Computed values

Compound; Space group; Functional; Cell volume per atom [A^3/atom]
TiGe3; Cmcm; HSE06; 16.6